Calculated properties

* NiIrSr (space group Imma): PBEsol bulk modulus 127 GPa
* CuCoW (space group I4mm): AM05 volume 12.3 Å³ per atom